DFT results

the reaction TaCp(CO)2* → Ta(CO)2* + (Cp)* on N-terminated ε-TaN(10-11) by harmonic transition-state theory on r²SCAN+rVV10//rev-vdW-DF2 (remark: the same calculation in rev-vdW-DF2 missed its lab check on barriers; a pose with a barely broken bond is lower; a much lower path may exist) => 200 °C forward rate constant, log10(k/s⁻¹) 1.5, 300 °C forward rate constant, log10(k/s⁻¹) 3.6, 400 °C forward rate constant, log10(k/s⁻¹) 5.0
amorphous indium gallium zinc oxide with an atomic ratio of In:Ga:Zn = 5:1:6, O atom (bonded to 3 In; to 4 In without the defect; 3.79 Å from the defect) at interstitial H (charge +1; as a hydroxyl; nearest metals In at 2.6 Å, In at 2.6 Å, Zn at 2.7 Å, Zn at 2.7 Å and In at 3.0 Å) by LAK on r²SCAN geometries (remark: such values missed their lab check; a learned potential made the glass) => nuclear quadrupole coupling constant C_Q of ¹⁷O 3.89 MHz
amorphous indium gallium zinc oxide with an atomic ratio of In:Ga:Zn = 1:1:2, O atom (neighbours Zn at 1.87 Å (which has 3 O), Zn at 1.96 Å (4 O), Zn at 1.97 Å (5 O), In at 2.26 Å (5 O); 2.96 Å from the defect) at an O vacancy (charge +2; the missing O was bonded to 1 Ga and 2 Zn; nearest metals Zn at 2.4 Å, Zn at 2.5 Å, Ga at 3.0 Å, Zn at 3.1 Å and Ga at 3.3 Å) by r2SCAN meta-GGA (remark: not checked against measurements; a learned potential made the glass; without the cell's charged background, about 0.2 eV higher per unit of positive charge; with the core hole its sign may differ) => initial-state contribution to the O 1s binding energy shift from the average over O atoms in the defect-free film 0.55 eV, initial-state O 1s core-level binding energy shift relative to the same atom in the defect-free structure 0.63 eV
transformation of H$_{2}$O plus Si(OH)(GeH$_{3}$)$_{2}$(SiH$_{3}$) into Si(OH)$_{2}$(GeH$_{3}$)(SiH$_{3}$) plus GeH$_{4}$ under aqueous conditions, undissociated molecules at 1 mol/L in pure water, no explicit solvent by PBE0-D3(BJ)/SMD//B3LYP-D4 (remark: checked against only a few measurements) => free-energy change ΔG from reactants to products at 25 °C -67.0 kJ/mol